Computed values

Crystal	Case	Method	Remark	Stable charge state at the a-InGa₃Zn₂O₈ VBM [e]	Charge state of lowest formation energy at the conduction band minimum of amorphous InGa₃Zn₂O₈ [e]
C on O's site with added H near the interface of amorphous HfO2 on amorphous InGa3Zn2O8	0.1 Å into the amorphous HfO2 from interface 1	TASK	one site in one model; shallow levels aren't counted; the passivant doesn't stay bonded at the defect; includes a wider rearrangement of the stack; its depth differs with its charge	7	1